pristine α-Al2O3(0001), ordered monolayer of the phosphonic acid C12H24F3O3P (R-PO(OH)2 → RPO3H* + H*, R = 12,12,12-trifluorododecyl, H* on a surface anion), areal density 3.83 nm⁻², 3-molecule supercell / optB88-vdW on rev-vdW-DF2 geometries (remark: not checked against measurements; includes a rearrangement of the surface) / average reaction energy per adsorbate (uncoated surface and gas as reference, negative = favourable): -5.00 eV
the gas-phase reaction SiH3Et → SiH4 + C2H4 / ωB97M-V//PBE0-D3(BJ) (remark: not checked against measurements) / ΔH(298 K) of reaction: 123.8 kJ mol⁻¹ / ΔG_rxn at 298 K and 1 bar: 86 kJ mol⁻¹ / ΔG_rxn at 500 K and 1 bar: 61 kJ mol⁻¹ / ΔG_rxn at 700 K and 1 bar: 36 kJ mol⁻¹
otherwise H-terminated Ge(110), band of the Si-C stretch of CH3 bonded to Si (mixed with the wag of SiH2 bonded to C and Ge; one mode per cell) at the reacting site after the step SiH3CH3(g) → SiH2CH3* + H* (at two bonded surface atoms (bare Ge and bare Ge)), A_cell = 1.4 nm² / r2SCAN+rVV10 (remark: the product may have lower forms) / mean bond length ⟨r⟩ of the stretching bonds: 1.871 Å / Cartesian interatomic force constant along the bond: 14.3 eV/Å² / proportion of the band due to the named motion: 62 %
free-standing brookite TiO2 nanosheet with (100) faces and 6 cation layers, reference cell for hkl: 9.2 × 5.4 × 5.1 Å, adsorbate loading per face: 1 HCl per 28 Å² / r2SCAN on r2SCAN+rVV10 geometries (remark: not checked against measurements; these methods wrongly put other TiO2 phases below rutile) / relative energy (bulk P42/mnm rutile plus free HCl at 0 K taken as zero): 100.6 meV per cation / relative energy of the corresponding bulk phase (bulk rutile, P42/mnm, taken as zero): -28.7 meV per cation
amorphous Si3N4 film surface (4.3 NH2/nm² and 4.3 NH/nm²) against amorphous SiO2 film surface (4.1 OH/nm²), initial uptake of tricarbonyl(trimethylenemethane)ruthenium after the inhibitor butanal (100 Pa; a layer with a one-molecule gap in each cell wherever it stays), partial pressure of the precursor: 10 Pa / transition-state theory on HSE06-D3(BJ)//r2SCAN+rVV10 (no better than guessing on published processes) (remark: r2SCAN+rVV10 missed its lab check on sticking probabilities; first steps on ideal surfaces, not a film's selectivity; one patch of a glass that a learned potential made; the limits are for a further step that takes 1 s or no time; the reference surface relaxed to a lower form; the slab has a lower form; this approach missed its lab check on selectivity) / lower-bound log₁₀ uptake-rate ratio, Si3N4/SiO2, at 150 °C: -5.6 / lower-bound log₁₀ uptake-rate ratio, Si3N4/SiO2, at 250 °C: -6.3 / lower-bound log₁₀ uptake-rate ratio, Si3N4/SiO2, at 350 °C: -5.0 / upper limit of log10 of the uptake rate on Si3N4 over that on SiO2 at 150 °C: -2.3 / upper limit of log10 of the uptake rate on Si3N4 over that on SiO2 at 250 °C: 0.5 / upper limit of log10 of the uptake rate on Si3N4 over that on SiO2 at 350 °C: 2.7
Mo (Im-3m), free-standing 0.75 nm diameter [100] nanowire, 9 atoms per repeat / PBEsol on rescaled r2SCAN geometries (remark: not checked against measurements) / E − E_bulk per atom at 0 K: 1.679 eV per atom / energy relative to bulk, normalised to the nominal surface area (T = 0 K): 3.29 J/m2
gaseous W(PF3)3, name: tris(trifluorophosphine)tungsten / binary-encounter-Bethe (BEB) theory on Hartree-Fock orbitals with an ωB97M-V threshold (remark: not checked against measurements; Hartree-Fock's electronic state may differ from DFT's) / total electron ionization cross section at 70 eV: 19.8 Å² / total electron ionization cross section at 100 eV: 20.6 Å² / total electron ionization cross section at 200 eV: 18.3 Å² / total electron ionization cross section at 500 eV: 11.8 Å² / total electron ionization cross section at 1000 eV: 7.45 Å²
amorphous oxide of In and Ga in the atomic ratio 1:1, Ga atom (bonded to 6 O at 1.88 to 2.16 Å), melt-quench model no. 1, without defects / r2SCAN (remark: such values missed their lab check; a learned potential made the glass) / C_Q(⁷¹Ga): -21.3 MHz / electric-field-gradient (EFG) asymmetry η: 0.51
SiH4 adsorbate on Cu(111) / r2SCAN+rVV10//rev-vdW-DF2 (remark: the same calculation in rev-vdW-DF2 missed its lab check) / adsorbate binding energy (negative = attractive): -0.64 eV
wurtzite ZnO (P63mc), vacancy on O's site, charge +2, no free-carrier scattering, 1e20 defects/cm³ / HSE06 (partly with r2SCAN force constants) + T-matrix and Boltzmann transport (remark: the same calculation in r2SCAN missed its lab check on dopants that give free carriers; the defect's scattering is probably a little low; a lower structure may have been missed; this charge state may not be the stable one) / lattice thermal conductivity perpendicular to the c axis at room temperature: 31.0 W m-1 K-1 / phonon thermal conductivity parallel to the c-axis at room temperature: 31.8 W m-1 K-1
Σ3 (7 7 -11)/(-5 -5 13)[1-10] asymmetric tilt grain boundary in fcc Ir / r2SCAN (remark: not checked against measurements) / ideal work of separation: 4.73 J/m2
thermal ALD of RhSi on Si-terminated MnP-type RhSi(011) (axes b < a < c) from RhCp(CO)2, then SiH4, doses: 10 Pa for 2 s then 100 Pa for 10 s, with 5 s purges / a mean-field microkinetic model on optB88-vdW//rev-vdW-DF2 (worse than guessing on published processes) (remark: this model missed its lab check; the model has no sink for the precursor's carbon, so any that stays limits growth; no growth of RhSi, with solid SiC favoured; that may be false, as this functional puts deposition too far uphill) / net Rh deposition per ALD cycle at 200 °C: 0.00 atoms/nm² / net Si deposition per ALD cycle at 200 °C: 0.00 atoms/nm²